Computed values

With r2SCAN+rVV10, we obtain for Sc5BSe4 (space group R-3m) an enthalpy of formation of -1.5 eV per atom.
Calculations on Zr4RuPd (space group P4/mcc) with r²SCAN yield an enthalpy of formation of -0.4 eV per atom.
With r²SCAN, we obtain for Sc2GeN (space group P63/mmc) an enthalpy of formation of -1.4 eV per atom.
With r2SCAN+rVV10, we obtain for Ga2BiSb (space group I-42d) an enthalpy of formation of -0.1 eV per atom.
With r²SCAN, we obtain for MgSn2O3 (space group Pnma) an enthalpy of formation of -1.8 eV per atom.
Calculations on MgGa2SnN4 (space group Pmn21) with HSE06 yield an enthalpy of formation of -0.4 eV per atom.
With r²SCAN, we obtain for Fe3Al2 (space group Fdd2) an enthalpy of formation of -0.2 eV per atom.
Calculations on Ti3B3N (space group Cmcm) with r²SCAN yield an enthalpy of formation of -1.3 eV per atom.
With r²SCAN, we obtain for Sc2Ge2O7 (space group P-1) an enthalpy of formation of -2.7 eV per atom.
With r²SCAN, we obtain for BaSrLaBiO6 (space group P-1) an enthalpy of formation of -2.6 eV per atom.
Calculations on MgAuIn (space group F-43m) with r²SCAN yield an enthalpy of formation of -0.5 eV per atom.
With r2SCAN+rVV10, we obtain for fcc Rh an enthalpy of formation of 0.0 eV per atom.
With r2SCAN+rVV10, we obtain for NaYAs4O12 (space group C2/c) an enthalpy of formation of -1.8 eV per atom.
Calculations on BiSc4Te3 (space group P63/mmc) with r²SCAN yield an enthalpy of formation of -1.2 eV per atom.
Calculations on SrNi4O8 (space group R-3m) with r2SCANh yield an enthalpy of formation of -1.4 eV per atom.
With r2SCAN+rVV10, we obtain for Ag2HgGeS4 (space group I-4) an enthalpy of formation of -0.3 eV per atom.